Q: What does HLE17 give for CsPSn [R3m]?
A: The hole mass (harmonic mean over directions) is 0.606 m_e.

Q: What does PBEsol0 give for InN (indium(III) nitride) [F-43m] (uniaxial [111] strain of +1.2%)?
A: The theoretical band gap is 1.0 eV.
When unstrained InN (zincblende, F-43m) is measured, the band gap is 0.61 eV (direct).